Computed values

According to DD-PBE0 on HSE06 geometries, H at an interstitial site in diamond (carbon) (charge 0, spin 1/2, about D3d symmetry, nucleus: C with 1 H at 1.13 Å and 3 C at 1.48 to 1.49 Å, with the most spin, mean of 2 alike) has an isotropic ¹³C hyperfine coupling a of 119 MHz, an axial ¹³C hyperfine coupling b (A∥ = a + 2b) of 51.1 MHz and a net spin on the atom (in its Voronoi cell) of 0.332 electrons.
According to HSE06, Ta at an interstitial site in 4H-silicon carbide (4H polytype, charge 0, spin 1/2, about C3v symmetry, nucleus: C with 4 Si at 1.86 to 1.88 Å, 3.72 Å from the atom with the most spin, mean of 3 alike) has an isotropic ¹³C hyperfine coupling a of 9.42 MHz, an axial ¹³C hyperfine coupling b (A∥ = a + 2b) of 0.57 MHz, a net spin on the atom (in its Voronoi cell) of 0.006 electrons, a net s spin on the atom (in its PAW sphere) of 0.001 electrons and a net p spin on the atom (in its PAW sphere) of 0.003 electrons.